First-principles data

crystal & space group & theory & formation energy [eV/atom] \\
\hline
TiZrS$_{4}$Br$_{3}$Cl & P1, No. 1 & SevenNet-l3i5+D3(BJ) (machine-learned potential) & -1.29 \\
ZnBe$_{3}$S$_{3}$Se & R3m, No. 160 & DFT (LDA) & -0.97 \\